Simulation summary

| Formula | Space group | Case | Functional | Remark | Result |
|---|---|---|---|---|---|
| c-In2O3 | - | cobalt-for-indium substitution (Co_In), charge -1, spin 3/2, on the In site with 6 O at a mean 2.19 Å, about C2 symmetry, nucleus: In with 6 O at 2.11 to 2.25 Å, 3.83 Å from the atom with the most spin, mean of 2 alike | PBEsol on HSE06 geometries | - | quadrupolar coupling constant C_Q of ¹¹⁵In 124 MHz; Voronoi atomic spin population ρ 0.003 electrons |
| monoclinic HfO2 | - | fluorine–indium complex (F_O–In_Hf), charge +1, spin 1/2, on the O site with 3 Hf at a mean 2.08 Å, about C1 symmetry, nucleus: In with 6 O at 2.09 to 2.31 Å and 1 F at 2.38 Å, part of the defect, 2.2 Å from the atom with the most spin | HSE | - | quadrupolar coupling constant C_Q of ¹¹⁵In 115 MHz; EFG asymmetry parameter η 0.82; Voronoi atomic spin population ρ -0.004 electrons; s-projected spin magnetization within the atom's PAW sphere -0.003 electrons; p-orbital spin population in the atom's PAW sphere -0.005 electrons; integrated d spin density inside the atomic PAW sphere 0.001 electrons |
| tetragonal rutile SnO2 | - | indium–hydrogen complex (In_Sn–H_i), charge +1, spin 1/2, about C1 symmetry, nucleus: In with 6 O at 2.06 to 2.31 Å, part of the defect, 2.3 Å from the atom with the most spin | PBEsol on HSE06 geometries | - | quadrupolar coupling constant C_Q of ¹¹⁵In 193 MHz; Voronoi atomic spin population ρ -0.004 electrons |
| monoclinic InGaZnO4 | P2/m, monoclinic | tungsten–vacancy complex (W_In–v_Zn), Ga and Zn ordered in rows, charge 0, spin 1/2, on the In site with 6 O at a mean 2.19 Å, about C1 symmetry, nucleus: In with 6 O at 2.15 to 2.23 Å, 3.34 Å from the atom with the most spin | HSE | sensitive to the k-mesh | quadrupolar coupling constant C_Q of ¹¹⁵In 210 MHz; EFG asymmetry parameter η 0.57; Voronoi atomic spin population ρ 0.016 electrons; s-projected spin magnetization within the atom's PAW sphere 0.014 electrons; p-orbital spin population in the atom's PAW sphere 0.004 electrons; integrated d spin density inside the atomic PAW sphere 0.001 electrons |